[HSE06] Pt2Mo3W3 (P-4m2, no. 115), +2.4% biaxial strain in the (001) plane: DOS within ~0.2 eV of EF = 0.597 states/eV per atom
[PBE0] Bi2Na3Cs3 (P3m1, no. 156): calculated E_gap = 0.8 eV
[PET-OMat-S (machine-learned potential)] YPt2Sn2 (I4/mmm): ΔHf = -0.6 eV/atom
[r2SCAN+D3(BJ)] C10H8BrN3O2 (P21/m, no. 11), -2% biaxial strain in the (001) plane: unit-cell parameter a = 6.783 angstrom, length of lattice vector b = 6.599 angstrom, length of lattice vector c = 11.45 angstrom, mass per unit volume = 1.900 g/cm^3, average nearest-neighbor distance ⟨dNN⟩ = 1.201 angstrom, shortest N–neighbor distance in the first coordination shell = 1.235 angstrom